DFT results

Within HSE06 on r2SCAN geometries, an O atom (bonded to 4 In; 2.63 Å from the defect) at an O vacancy (charge 0; the missing O was bonded to 4 In; nearest metals In at 1.6 Å, In at 2.2 Å, In at 2.2 Å, In at 2.6 Å and In at 3.6 Å) in amorphous In-Ga oxide (In:Ga = 2:1) (remark: such values missed their lab check; a learned potential made the glass) is found to have a ¹⁷O quadrupole coupling constant (C_Q) of -1.52 MHz.
A surface Hf atom (bonded to 6 O, and to Cl of the adsorbate; 1.1 Å below the adsorbate-free surface's top heavy atom) beside intact adsorbed HfCl4 on bare (001) surface of monoclinic HfO2 (adsorbed at an areal density of 0.95/nm²) was studied in r2SCAN ΔSCF on r2SCAN+rVV10 geometries (remark: its lab check passed, but had no case like this; the surface is metastable, as it has a lower form; partly dissociated, with a bond stretched by over 18%; a bond of the surface opens; less sure for a transition metal in a compound), where its Hf 4f7/2 relative binding energy (substrate line set to zero) equals 0.16 eV, its Hf 4f7/2 CLS in the initial-state approximation, relative to the substrate peak equals 0.06 eV and its Hf 4f7/2 core-level shift from the substrate line (final-state part only) equals 0.10 eV.
Within HSE06, Se at the O position (Se_O) in wurtzite BeO in P6_3mc (remark: a further charge may be stable; the carriers may be the host's own; a charge may not be stable) is found to have a most positive thermodynamically stable charge state of 6 e.
Within RPBE on rescaled r2SCAN geometries, the Mo-N pair (Mo on Ru's site and interstitial N) in Ru in P6_3/mmc (supercell, N_sites = 96) (remark: not checked against measurements; only an order of magnitude, with no vibrational entropy) is found to have a log10 of the equilibrium association constant K = [XY]/([X][Y]) in dilute solution at 100 °C (pair and free-solute concentrations per host atom) of 6.1 and a log10 of the equilibrium association constant K = [XY]/([X][Y]) in dilute solution at 400 °C (pair and free-solute concentrations per host atom) of 3.7.